[optB88-vdW] InGaAsSb in P3m1, +4.5% shear strain between [0001] and [1-100]: energy relative to the unstrained cell = 3.741 meV/atom, shear stress = 0.900 GPa
[PBE+D3(BJ)] monoclinic ordered W₀.₇₅Mo₀.₂₅S₀.₇₅Se₁.₂₅ in Cm, under biaxial strain of -1.6% in the (100) plane: calculated band gap = 0.78 eV